First-principles data

formula & symmetry & case & functional & remark & result \\
\hline
hydroxylated m-HfO2(001) (7.6 bridging OH nm⁻²) & - & reaction O-H* + O-Ta(NMe2)4* → (O)2Ta(NMe2)3* + HNMe2 (later ligand exchange; following O-H* + Ta(NMe2)5 → O-Ta(NMe2)4* + HNMe2; the grafted Ta is bonded to two O and one OH of the surface), calculated in a cell of 1.06 square nanometers & r2SCAN+rVV10 & - & ZPVE correction to the barrier -0.13 eV \\
charge-compensated La-doped HfO2, space group Pbcn (No. 60), 6.25% cation-site doping, 1.56% of O sites vacant & - & εxx = εyy = -3% referred to the polar phase's (001) plane, this phase's own lowest-energy orientation, one SQS realization, Hf30La2O63 & HSE06 on r2SCAN+rVV10 geometries & not checked against measurements & total energy relative to the ferroelectric orthorhombic (Pca2_1) film -50.8 meV per formula unit \\
gas-phase reaction Zn(C2H5)2 → Zn(C2H5) + C2H5 & - & - & ωB97M-V//PBE0-D3(BJ) & not checked against measurements & reaction enthalpy at 298 K 275.3 kJ mol⁻¹ \\
4H-SiC & P63mc & interstitial N next to interstitial N, 4H polytype, charge -2, on the C site with 4 Si at 1.88 to 1.90 Å, atom: C with 2 N at 1.44 Å and 2 Si at 1.82 Å, 1.4 Å from the defect & PBEsol ΔSCF on r2SCAN geometries & such values missed their lab check & C 1s core-level shift relative to the same site in the perfect crystal 0.47 eV; ΔEB(C 1s) relative to the perfect-crystal C site average 0.45 eV \\
ordered Hf0.5Zr0.5O2 & Pc, No. 7 & Ta-H pair (Ta_Hf–H_i), ordered alloy, lowest-energy configuration for each charge state & DFT-HSE06 & not checked against measurements & ΔV_rel (q = -2, EF = EV) 4.3 Å^3; relaxation volume in charge state -2 with the Fermi level at the conduction band minimum 0.8 Å^3; dΔE_f/dε for (001) in-plane biaxial strain (positive in tension), q = -2, εF = 0 at the VBM -21 meV/%; first derivative of the defect formation energy with respect to tensile strain, [100] uniaxial stress, q = -2, Fermi level pinned at the top of the valence band 41 meV/% \\
short-circuited W(110)/ZrO2(001)/W(110) capacitor with a polar Pca2_1 film & - & 8 cation planes thick, bcc W strained to fit the film, abrupt single-domain model, polarization counted from cubic fluorite, with 1/2 O removed for each outermost cation at its top interface & LDA on r2SCAN+rVV10 geometries & not checked against measurements; such voltages were far off in lab checks, mostly with the wrong sign & built-in potential at zero displacement field (top minus bottom electron barrier) -0.31 V \\
H interstitial in amorphous In-W-O (In:W = 5:1) & - & average over O sites having 2 In–O bonds & DFT-r2SCAN & a learned potential made the glass; not checked against measurements & E − ⟨E⟩ over O sites at q = +1 0.04 eV \\
adsorbate-free wurtzite-type ZnO(10-10) & - & surface O atom (bonded to 3 Zn, and to Al of the adsorbate; 0.2 Å below the adsorbate-free surface's top heavy atom) beside the adsorbed product of the step AlMe2* → AlMe* + Me* (earlier: AlMe3 monomer dissociates at its bond to Me), θ = 0.75 nm⁻² & PBEsol ΔSCF on r2SCAN+rVV10 geometries & its lab check passed, but had no case like this; the product may have lower forms & O 1s binding energy (referenced to the vacuum level of the adsorbate-free surface, calibrated to one measured line) 535.40 eV; EB(O 1s) − EB(substrate O 1s) -0.21 eV \\
TiAl & P4/mmm & free-standing 1.14 nm diameter [110] nanowire, indices of the four-atom cell, 18 atoms per repeat, as Al9Ti9 & PBEsol on rescaled r2SCAN geometries & not checked against measurements & E − E_bulk per atom at 0 K 0.752 eV/atom; excess energy normalized by the nominal surface area at 0 K 2.17 J/m^2 \\
PtAl2 & Fm-3m & K migration by the vacancy mechanism, on Al's site, paired with a vacancy of Al & DFT-r2SCAN & not checked against measurements; activation energies built on it missed their lab check & migration barrier in all three dimensions 1.72 eV \\
m-zirconia & - & C-Y pair (C_O–Y_Zr), charge 0, spin 1/2, on the O site with 3 Zr at a mean 2.09 Å, about C1 symmetry, nucleus: Zr with 6 O at 2.09 to 2.31 Å and 1 C at 2.25 Å, 2.25 Å from the atom with the most spin & DD-PBE0 on HSE06 geometries & the isotropic part lacks core polarization & ⁹¹Zr anisotropic hyperfine coupling constant b (A∥ = a + 2b) -1.35 MHz \\
amorphous oxide with a metal composition of In:Ga:Zn = 3:1:1 & - & O atom (bonded to 2 In and 1 Ga; 2.77 Å from the defect) at interstitial H (charge -1; as H on metal; nearest metals Zn at 1.6 Å, Ga at 1.8 Å, In at 3.1 Å, In at 3.3 Å and In at 3.3 Å) & LAK on r2SCAN geometries & such values missed their lab check; a learned potential made the glass; usually not the lowest form at this charge & C_Q(¹⁷O) 4.55 MHz \\
gallium interstitial in amorphous Ta39Al14N47 & - & relaxation started from the biggest holes in the network, averaged over sites & PBEsol on r2SCAN geometries & the same calculation in r2SCAN missed its lab check; a learned potential made the glass; other atoms move most in some hops; single hops understate the barrier to diffusion & energy barrier of the most facile single hop 1.14 eV; solution energy at the easiest hop's saddle against bulk Ga 2.62 eV \\
pristine Co(0001) & - & ordered monolayer of the thiol C11H25NS (R-SH → RS* + ½ H2, R = 11-aminoundecyl), 5.44 molecules/nm², 2 per cell & r2SCAN+rVV10 on rev-vdW-DF2 geometries & not checked against measurements; uncertain by about 0.2 μB & FM slab spin moment difference, coated minus uncoated 0.1 μB per molecule \\
a free-standing (001) film of 6 cation layers cut from monoclinic (P21/c) ZrO2 & - & 2×1 cell, bare, doped with 1 La for Zr and 1 F for O per 54 Å² cell, dopants in the second cation layer & one-shot HSE06 on r2SCAN+rVV10 orbitals and geometries & not checked against measurements; the k-mesh can miss a band edge & vacuum level on the side nearer the dopants minus the valence band edge energy 8.99 eV; far-side ionization potential (IP) 8.63 eV; depth of the conduction band minimum below the vacuum level of the face near the dopants 3.69 eV; electron affinity of the far surface 3.34 eV; calculated bandgap energy (counting any surface states) 5.3 eV \\
α-cristobalite SiO2(101) with a single-silanol density of 4.9 nm⁻² & - & reaction Sn-O-H* + SiMe3(NMe2) → Sn-O-SiMe3* + HNMe2 (next cycle's ligand exchange; following O-H* + SnCl4 → O-SnCl3* + HCl and then O-SnCl3* + H2O → O-SnCl2(OH)* + HCl and then O-SnCl2(OH)* + H2O → O-SnCl(OH)2* + HCl and then O-SnCl(OH)2* + H2O → O-Sn(OH)3* + HCl; the grafted Sn is bonded to one O and one OH of the surface), calculated in a cell of 1.63 square nanometers & RPBE//r2SCAN+rVV10 & r2SCAN+rVV10 missed its lab check on barriers; a barrierless path may exist; a higher saddle may lie on the way; the reference surface relaxed to a lower form; the saddle covers only a later part of the step; the saddle covers only part of the step; the starting fragment isn't quite the equation's & reverse activation barrier Ea,r with respect to the adsorbed products 0.82 eV \\